We ran DFT-HSE06 on a Sc vacancy complexed with the H interstitial in cubic scandia in Ia-3, No. 206 and found that its metastable transition level above valence band (0/-1) is 1.51 eV, its metastable transition level below conduction band (0/-1) is 4.19 eV, its metastable transition level above valence band (-1/-2) is 1.48 eV, its metastable transition level below conduction band (-1/-2) is 4.21 eV, its metastable transition level above valence band (-3/-4) is 4.27 eV and its metastable transition level below conduction band (-3/-4) is 1.43 eV. We ran r2SCAN+rVV10 with HSE06 band edges on a Pr atom occupying an In lattice site in ScInSe2 in R3m, No. 160 (growth conditions most conducive to defect formation) (remark: further charges may be stable) and found that its formation energy with Fermi level in mid gap is 1.28 eV. We ran r2SCAN+rVV10 on luzonite-type In0.75Ga0.25As(110) in P-43m, No. 215 (top layer As, then 2 In, from the bulk band edges) and found that its electron affinity is 4.78 eV. We ran r2SCAN with HSE06 band edges on interstitial Al in CuAu-ordered copper aluminum sulfide and found that its transition level above valence band (0/-1) is 2.56 eV and its transition level below conduction band (0/-1) is 0.20 eV.